sulfur replacing nickel at a Σ5 (310)[001] symmetrical tilt boundary in CsCl-structured NiAl, solute concentration per unit boundary area: 3.86 nm⁻²; r2SCAN; minimum S-Ni distance 2.27 Å; minimum S-Al distance 2.35 Å; change in grain boundary normal expansion with respect to the clean boundary 0.22 Å
substitutional S (Si site) at the (011) twin boundary of NiSi in the MnP structure, solute concentration per unit boundary area: 3.01 nm⁻²; r2SCAN; minimum S-Ni distance 2.21 Å; minimum S-Si distance 2.63 Å; QTAIM (Bader) atomic charge of the S solute -0.67 e; change in grain boundary normal expansion with respect to the clean boundary 0.09 Å